First-principles data

GGA-PBEsol predicts that polar orthorhombic (Pca21) ZrO2 with Y on 6.25% of the cation sites and Mo on 3.12% of the cation sites (stress-free, one quasi-random Zr29Y2MoO64 cell, single domain, axis 1 the long one and 3 along the polarization as counted from fluorite) (remark: not checked against measurements) has a d$_{33}$ of -2.8 pm/V, a d$_{31}$ of -3.9 pm/V, a d$_{32}$ of -3.2 pm/V, a d$_{15}$ of -3.6 pm/V, a d$_{24}$ of 10.3 pm/V and a d33,f (clamped film, along c) of -5.00 pm/V.

r2SCAN meta-GGA gives polar orthorhombic (Pca21) Hf0.5Zr0.5O2 with La on 12.5% of the cation sites, Ti on 6.25% of the cation sites and compensating vacancies on 3.12% of the O sites (stress-free, one quasi-random Hf13Zr13La4Ti2O62 cell, single domain, axis 1 the long one and 3 along the polarization as counted from fluorite) (remark: not checked against measurements; functionals disagree widely) a d$_{33}$ of -0.3 pm/V and a d33,f (clamped film, along c) of -0.90 pm/V.

r2SCAN+rVV10 gives Zn$_{0.67}$Mg$_{0.33}$O (wurtzite), Ga content 4.17% of cation sites, compensating cation vacancies 2.08% of cation sites (stress-free, Zn$_{29}$Mg$_{16}$Ga$_2$O$_{48}$ SQS supercell, one configuration, monodomain) (remark: this method missed its lab check) a d$_{33}$ of 17.4 pm/V, a d$_{31}$ of -7.8 pm/V, a d$_{15}$ of -11.1 pm/V and a d33,f (clamped film, along c) of 8.50 pm/V.

GGA-PBEsol predicts that polar orthorhombic HfO$_2$ whose cation sites are 3.12% Al and 3.12% Sc, with 1.56% of the O sites vacant to compensate (no applied stress, random alloy modelled by one Hf$_{30}$AlScO$_{63}$ SQS, single-domain, axis convention: 1 the longest axis, 3 parallel to P on the fluorite-referenced branch) (remark: not checked against measurements) has a d$_{33}$ of -2.8 pm/V, a d$_{31}$ of -2.2 pm/V, a d$_{32}$ of -1.6 pm/V, a d$_{15}$ of -1.8 pm/V, a d$_{24}$ of 7.2 pm/V and a d33,f (clamped film, along c) of -4.01 pm/V.